| crystal | space group | method | result |
|---|---|---|---|
| Rb3AgCd2F9 | P-3m1 | r²SCAN | Curie temperature T$_C$ 116 K |
| Tl$_2$PuS$_2$Cl$_2$ | Cmcm | r2SCAN+rVV10 | nearest-neighbour Pu–S distance 2.62 Å; nearest-neighbour Pu–Cl distance 2.63 Å; nearest-neighbour Tl–S distance 3.10 Å |